Rh3Si2 [P-3m1] | DFT-r2SCAN | ⟨V_Bader⟩(Rh) 16.7 Å^3 | ⟨V_Bader⟩(Si) 9.4 Å^3
SmRu2Si2 [I4/mmm] | DFT-r2SCAN | ⟨V_Bader⟩(Sm) 17.5 Å^3 | ⟨V_Bader⟩(Ru) 19.3 Å^3 | ⟨V_Bader⟩(Si) 14.3 Å^3
Ca2RuSn3 [P63/mmc] | DFT-r2SCAN | ⟨V_Bader⟩(Ca) 14.8 Å^3 | ⟨V_Bader⟩(Ru) 24.8 Å^3 | ⟨V_Bader⟩(Sn) 28.5 Å^3
Ca3MgAl [Cmcm] | DFT-r2SCAN | ⟨V_Bader⟩(Ca) 19.0 Å^3 | ⟨V_Bader⟩(Mg) 42.6 Å^3 | ⟨V_Bader⟩(Al) 54.8 Å^3
Cs2AmO4 [I4/mmm] | DFT-r2SCAN | ⟨V_Bader⟩(Cs) 34.5 Å^3 | ⟨V_Bader⟩(Am) 13.7 Å^3 | ⟨V_Bader⟩(O) 15.1 Å^3
HP-LaPdSn | DFT-r2SCAN | ⟨V_Bader⟩(La) 22.4 Å^3 | ⟨V_Bader⟩(Pd) 23.8 Å^3 | ⟨V_Bader⟩(Sn) 25.9 Å^3
C19H15N3 [P-1] | r²SCAN+rVV10 | ⟨V_Bader⟩(C) 10.6 Å^3 | ⟨V_Bader⟩(H) 6.7 Å^3 | ⟨V_Bader⟩(N) 13.6 Å^3
ZnGe12Si16P3 [P1] | DFT-r2SCAN | ⟨V_Bader⟩(Zn) 16.0 Å^3 | ⟨V_Bader⟩(Ge) 22.4 Å^3 | ⟨V_Bader⟩(Si) 19.3 Å^3 | ⟨V_Bader⟩(P) 24.7 Å^3
K2ThRe2N6 [C2/m] | DFT-r2SCAN | ⟨V_Bader⟩(K) 20.4 Å^3 | ⟨V_Bader⟩(Th) 19.4 Å^3 | ⟨V_Bader⟩(Re) 16.5 Å^3 | ⟨V_Bader⟩(N) 19.3 Å^3
CsLiHfSe3 [Cmcm] | r²SCAN+rVV10 | ⟨V_Bader⟩(Cs) 35.8 Å^3 | ⟨V_Bader⟩(Li) 3.3 Å^3 | ⟨V_Bader⟩(Hf) 13.6 Å^3 | ⟨V_Bader⟩(Se) 35.7 Å^3
Na3RhH4 [Cmcm] | DFT-r2SCAN | ⟨V_Bader⟩(Na) 10.0 Å^3 | ⟨V_Bader⟩(Rh) 28.4 Å^3 | ⟨V_Bader⟩(H) 12.0 Å^3
Nb4MoRh [P2/m] | DFT-r2SCAN | ⟨V_Bader⟩(Nb) 15.7 Å^3 | ⟨V_Bader⟩(Mo) 18.2 Å^3 | ⟨V_Bader⟩(Rh) 19.9 Å^3
RbLiGa2Br8 [R-3] | r²SCAN+rVV10 | ⟨V_Bader⟩(Rb) 30.4 Å^3 | ⟨V_Bader⟩(Li) 4.0 Å^3 | ⟨V_Bader⟩(Ga) 12.6 Å^3 | ⟨V_Bader⟩(Br) 37.3 Å^3
AuCl3 [P21/c] | r²SCAN+rVV10 | ⟨V_Bader⟩(Au) 19.9 Å^3 | ⟨V_Bader⟩(Cl) 27.6 Å^3
Rb2AgNbO4 [I-4] | DFT-r2SCAN | ⟨V_Bader⟩(Rb) 25.6 Å^3 | ⟨V_Bader⟩(Ag) 22.1 Å^3 | ⟨V_Bader⟩(Nb) 11.8 Å^3 | ⟨V_Bader⟩(O) 17.6 Å^3
CsZnPS4 [P21/m] | r²SCAN+rVV10 | ⟨V_Bader⟩(Cs) 37.2 Å^3 | ⟨V_Bader⟩(Zn) 13.8 Å^3 | ⟨V_Bader⟩(P) 10.2 Å^3 | ⟨V_Bader⟩(S) 31.4 Å^3